InGaZnO4 (amorphous, quench rate = 270 K/ps), O atom (neighbours Ga at 1.87 Å (which has 4 O), Ga at 2.04 Å (5 O), Zn at 2.24 Å (5 O), In at 2.25 Å (6 O), Zn at 2.48 Å (3 O); 3.72 Å from the defect) at an O vacancy (charge 0; the missing O was bonded to 1 In and 2 Zn; nearest metals Zn at 1.4 Å, In at 1.7 Å, Zn at 1.8 Å, In at 3.2 Å and Zn at 3.5 Å) / r2SCAN (remark: such values missed their lab check; a learned potential made the glass; the structure isn't a minimum in HSE06) / nuclear quadrupole coupling constant C_Q of ¹⁷O 3.82 MHz / η (EFG) 0.45
H atom adsorbed on Mo(110) at a CO precoverage of 7.1 nm⁻², 1.12 nm² cell / r2SCAN+rVV10//rev-vdW-DF2 (remark: the same calculation in rev-vdW-DF2 missed its lab check on clean surfaces) / formation energy relative to H2(g) -0.65 eV / ΔΔE_ads vs. clean surface (positive = weaker binding) 0.16 eV
monoclinic HfO2 (space group P21/c), interstitial N adjacent to a Ti-for-Hf substitution (N_i–Ti_Hf), charge +3, C1 symmetry, local vibrational mode: the 2nd highest of 2 / r2SCAN (remark: its lab check passed, but had no case like this; the structure may be metastable in r2SCAN; may lie within the host's longitudinal optical band) / harmonic ¹⁴N → ¹⁵N isotope shift for the defect N atom -12.0 cm^-1 / Δω_harm (¹⁶O → ¹⁸O at an O site 1.40 Å from the defect N) -8.3 cm^-1
the gas-phase dissociation SnF4(PH3) → SnF3(PH3) + F / B2GP-PLYP-D3(BJ)//ωB97X-D3(BJ) (remark: not checked against measurements) / 0 K bond dissociation energy 4.68 eV
the aqueous cleavage of the Zr-N bond of Zr(OH)3-NH2 (a cluster model of the oxidised surface of a nitride of Zr) by OH⁻, 3 further explicit waters, etchant at 1 mol/L, hydrolysis / LC-ωPBE-D3(BJ)/SMD//B3LYP-D4 (remark: this method missed its lab check; the metal has fewer neighbors than in many solids, so may react far more easily than its film; the metal may hold too few waters; ωB97M-V's barriers on metals are below measured ones) / largest free energy barrier at 25 °C measured from the reactants or any preceding minimum 42.0 kJ/mol / per-bond log10 TST rate (rate in s⁻¹) for 1 M etchant at T = 25 °C 5.4
A-type La2O3, Cr-for-La substitution (Cr_La), in its lowest form at each charge / DD-r2SCAN (remark: not checked against measurements) / relaxation volume of the defect with charge 0 -4.3 Å³
unsupported (110) slab of rutile TiO2 (space group P42/mnm) containing 4 cation layers, 2×1 cell, with 2 NH3 taken up on each face per 38 Å² cell / one-shot HSE06 on r2SCAN+rVV10 orbitals and geometries (remark: not checked against measurements; these methods wrongly put other TiO2 phases below rutile) / energy relative to bulk rutile (P42/mnm) and isolated NH3 at 0 K -2.9 meV per cation
the aqueous oxidation of the Ga-As bond of Ga(OH)2(H2O)-AsH2 (a cluster model of GaAs) by Br2, 3 further explicit waters, etchant at 1 mol/L, multistep oxidation / ωB97M-V/SMD//B3LYP-D4 (remark: this method missed its lab check; the change with temperature is unreliable; rough, as its top isn't a saddle; the metal has fewer neighbors than in many solids, so may react far more easily than its film; the metal may hold too few waters; ωB97M-V's barriers on metals are below measured ones) / largest free energy barrier at 80 °C measured from the reactants or any preceding minimum 25.8 kJ/mol / per-bond log10 TST rate (rate in s⁻¹) for 1 M etchant at T = 80 °C 9.0
theta-Al2O3, interstitial H adjacent to a F-for-O substitution (H_i–F_O), charge 0, at a 3-fold site of O, C1 symmetry, atom: the defect's H, with 2 Al as neighbours / r2SCAN / single-atom spring constant k_max along the stiffest direction with all other atoms clamped 14.6 eV/Å² / middle eigenvalue of the on-site force-constant matrix with all other atoms held fixed 10.4 eV/Å² / on-site IFC (softest axis, other atoms fixed) 5.16 eV/Å² / harmonic zero-point energy difference (H minus D) 87 meV
amorphous SiO2 with 4.1 OH per nm², tetrakis(dimethylamido)hafnium adsorbed on a full inhibitor layer of acetic acid (bound by AcOH + OH* → C2H3O2* + H2O; 3.4 per nm²), 1.45 nm² cell / rev-vdW-DF2//r2SCAN+rVV10 (remark: not checked against measurements; one patch of a glass that a learned potential made; the slab has a lower form) / molecular adsorption energy (negative if bound) -0.83 eV
sublimation Cu2(C10H21N2O)2(s) → Cu2(C10H21N2O)2(g) (C10H21N2O has SMILES CC(C)N=C([N-]C(C)C)OC(C)C), molecular crystal, space group P21/c, 4 formula units per primitive cell, an ordered model of a disordered crystal / r2SCAN+rVV10//rev-vdW-DF2 (remark: the same calculation in rev-vdW-DF2 missed its lab check on differences between like compounds) / energy of sublimation in the static-lattice approximation 154.9 kJ/mol / enthalpy of sublimation at 298 K, estimated as the static sublimation energy minus 2RT 150.0 kJ/mol
otherwise H-passivated Si(110) surface, reaction Si2H6(g) → Si2H5* + H* (dissociative adsorption) at two bonded surface atoms (bare Ge and bare Ge), 1.25 nm² cell / r2SCAN+rVV10 (remark: not checked against measurements) / energy of adsorption before reaction, with negative values for bound states -0.41 eV / energy of the product relative to the separated reactants -1.82 eV
monoclinic Al7BN8 (space group Cm), La-for-B substitution (La_B), an ordered alloy / DD-RSH-CAM (remark: less sure for a partly filled d or f shell; the carriers may be the host's own) / ε(1+/0) − E_v 0.69 eV / E_c − ε(1+/0) 5.22 eV
Al vacancy on Al/Mo-terminated A15 Mo3Al(100), ideal cut, lowest-energy termination / RPBE (remark: the same calculation in r2SCAN missed its lab check on pure metals' adatoms; a lower path may exist; this ideal face wouldn't be stable in equilibrium) / E_m (faster of two perpendicular surface axes) 2.08 eV / activation energy of diffusion, formation plus migration (along the faster of two perpendicular surface axes, stoichiometric crystal at 300 °C) 4.25 eV / E_m (slower of two perpendicular surface axes) 3.33 eV / activation energy of diffusion, formation plus migration (along the slower of two perpendicular surface axes, stoichiometric crystal at 300 °C) 5.50 eV
a-In-Ga-O (cation ratio In:Ga = 1:2), O atom (of a hydroxyl; neighbours Ga at 2.08 Å (which has 6 O), Ga at 2.09 Å (6 O), In at 2.26 Å (4 O); H at 0.969 Å; 0.97 Å from the defect) at interstitial H (charge -1; as a hydroxyl; nearest metals Ga at 2.3 Å, Ga at 2.5 Å, In at 2.7 Å, Ga at 2.9 Å and In at 3.1 Å) / r2SCAN (remark: not checked against measurements; a learned potential made the glass; metals trap two of the electrons, and in HSE06 such forms are almost never as stable as charge +1; without the cell's charged background, about 0.2 eV higher per unit of positive charge; with the core hole its sign may differ) / O 1s binding energy shift without final-state effects, relative to the O average in the defect-free film 1.10 eV / defect-induced initial-state shift in the O 1s binding energy of the same atom 1.51 eV
hydroxylated monoclinic ZrO2(001), with 7.5 bridging OH per nm², surface Zr atom (bonded to 7 O; 1.5 Å below the surface's top heavy atom; one of 4 alike) / HSE06 ΔSCF on r2SCAN+rVV10 geometries (remark: its lab check passed, but had no case like this; its calibration, in a metal, may not carry over; less sure for a transition metal in a compound) / Zr 3d5/2 CEBE (vs. vacuum, calibrated to one measured line) 186.81 eV